Crystal, Symmetry, Theory, Theoretical energy gap [eV]
Ni5PbAs, P4/mmm, DFT-PBEsol, 0.00